DFT results

1. cleavage by aqueous HF of the Si–N bond of Si(NH2)2-NH in cyclic Si(NH2)2NH(SiH2NH), a cluster model for silicon nitride, 3 added explicit waters, c(etchant) = 1 mol/L, along the associative path: DLPNO-CCSD(T)/CBS//B3LYP-D4 plus ωB97M-V/SMD solvation (remark: this method missed its lab check) Gibbs free energy of the product complex relative to the separated reactants at 25 °C -143.8 kJ mol⁻¹
2. the aqueous cleavage of the Si-N bond of Si(NH2)3-N(SiH3)2 (a cluster model of silicon nitride) by H3PO4, 3 further explicit waters, etchant at 1 mol/L, associative path: LC-ωPBE-D3(BJ)/SMD//B3LYP-D4 (remark: this method missed its lab check) Gibbs free energy of the product complex relative to the separated reactants at 25 °C -105.1 kJ mol⁻¹
3. wet-etch step in which OH⁻(aq) breaks the Si-Si bond of Si(GeH3)(SiH3)(OH)-SiH3 (cluster model of SiGe), 3 added explicit waters, c(etchant) = 1 mol/L, along the associative path: r2SCAN-D4/SMD//B3LYP-D4 (remark: this method missed its lab check) Gibbs free energy of the product complex relative to the separated reactants at 25 °C -92.9 kJ mol⁻¹
4. Si-N bond scission by aqueous H3PO4 in SiF3-N(SiH3)2 (a model cluster for Si3N4), 3 added explicit waters, c(etchant) = 1 mol/L, along the associative path: DLPNO-CCSD(T)/CBS//B3LYP-D4 plus ωB97M-V/SMD solvation (remark: this method missed its lab check) Gibbs free energy of the product complex relative to the separated reactants at 25 °C -1.8 kJ mol⁻¹
5. aqueous cleavage of the Si-O bond of SiF3-OPO(OH)2 (a cluster model of phosphosilicate glass) by water (helped by H3PO4), 3 added explicit waters, c(etchant) = 1 mol/L, along the associative path: r2SCAN-D4/SMD//B3LYP-D4 (remark: this method missed its lab check) Gibbs free energy of the product complex relative to the separated reactants at 25 °C -36.4 kJ mol⁻¹
6. the aqueous cleavage of the Ge-O bond of Ge(OH)2F-OGe(OH)3 (a cluster model of GeO2) by H2O2 (keeping its O-O bond), 3 further explicit waters, etchant at 1 mol/L, associative path: r2SCAN-D4/SMD//B3LYP-D4 (remark: this method missed its lab check) Gibbs free energy of the product complex relative to the separated reactants at 25 °C 11.3 kJ mol⁻¹
7. Ge–O bond cleavage in Ge(OH)3-OSi(OH)3 (a cluster model of SiGe oxide) by H3PO4 in aqueous solution, 3 added explicit waters, c(etchant) = 1 mol/L, along the associative path: ωB97M-V/SMD//B3LYP-D4 (remark: this method missed its lab check) Gibbs free energy of the product complex relative to the separated reactants at 25 °C 12.4 kJ mol⁻¹
8. aqueous-phase hydrolysis of the Si-O linkage by H3O⁺ in the Si(OH)3-OSi(OH)3 cluster representing SiO2, 4 added explicit waters, c(etchant) = 1 mol/L, along the associative path: ωB97M-V/SMD//B3LYP-D4 (remark: this method missed its lab check; probably too high, as the hydronium must stay beside the bond) Gibbs free energy of the product complex relative to the separated reactants at 25 °C 35.6 kJ mol⁻¹
9. HF-mediated Si–N bond breaking with H3O⁺ participation in the Si(NH2)3-NH2 cluster model of SiN_x in aqueous media, explicit solvation by 3 extra waters, 1 molar etchant in preassociated form, associative channel: PBE0-D3(BJ)/SMD//B3LYP-D4 (remark: this method missed its lab check) Gibbs free energy of the product complex relative to the separated reactants at 25 °C -203.2 kJ mol⁻¹
10. aqueous-phase reaction of OH⁻ with Si(OH)2F-SiH3 (Si cluster model) that breaks the Si-Si bond, 3 added explicit waters, c(etchant) = 1 mol/L, along the associative path: ωB97M-V/SMD//B3LYP-D4 (remark: this method missed its lab check) Gibbs free energy of the product complex relative to the separated reactants at 25 °C -136.5 kJ mol⁻¹
11. aqueous In-N scission with HF2⁻ as the etching species (In(OH)2(H2O)-NHIn(OH)2(H2O) cluster for InN), 3 extra explicit H2O, [etchant] = 1 M, incoming ligand coordinates to the metal first: ωB97M-V/SMD//B3LYP-D4 (remark: this method missed its lab check; includes the metal's uptake of water; the metal may hold too few waters; forms with a further bridge, which can be much lower, were left out) Gibbs free energy of the product complex relative to the separated reactants at 25 °C -47.8 kJ mol⁻¹
12. wet-etch step in which aqueous F⁻ breaks the Si-Ge bond of the SiGe cluster model Si(GeH3)2F-GeH3, 3 added explicit waters, c(etchant) = 1 mol/L, along the associative path: ωB97M-V/C-PCM//B3LYP-D4 (remark: this method missed its lab check) Gibbs free energy of the product complex relative to the separated reactants at 25 °C -81.2 kJ mol⁻¹
13. the aqueous cleavage of the Si-N bond of SiF3-N(SiH3)2 (a cluster model of silicon nitride) by H3PO4 with H3O⁺, 3 further explicit waters, etchant at 1 mol/L, its parts already together, associative path: r2SCAN-D4/SMD//B3LYP-D4 (remark: this method missed its lab check) Gibbs free energy of the product complex relative to the separated reactants at 25 °C -7.3 kJ mol⁻¹
14. aqueous Si-O scission with HF2⁻ as the etching species (Si(OSiH3)3-OH cluster for SiO2), 3 added explicit waters, c(etchant) = 1 mol/L, along the associative path: DLPNO-CCSD(T)/CBS//B3LYP-D4 plus ωB97M-V/SMD solvation (remark: this method missed its lab check) Gibbs free energy of the product complex relative to the separated reactants at 25 °C 1.6 kJ mol⁻¹
15. the aqueous cleavage of the Ti-O bond of Ti(OH)3-OSi(OH)3 (a cluster model of a silicate of Ti) by HF, 3 further explicit waters, etchant at 1 mol/L, a path on which the metal first binds the new group: ωB97M-V/C-PCM//B3LYP-D4 (remark: this method missed its lab check; includes the metal's uptake of water; the metal may hold too few waters; forms with a further bridge, which can be much lower, were left out) Gibbs free energy of the product complex relative to the separated reactants at 25 °C 1.7 kJ mol⁻¹
16. aqueous-phase reaction of OH⁻ with Si(OH)3-SiH3 (Si cluster model) that breaks the Si-Si bond, 1 further explicit water, etchant at 1 mol/L, associative path: r2SCAN-D4/SMD//B3LYP-D4 (remark: this method missed its lab check; with so few waters the separated reactants lie too high, so the etchant seems too reactive) Gibbs free energy of the product complex relative to the separated reactants at 25 °C -136.3 kJ mol⁻¹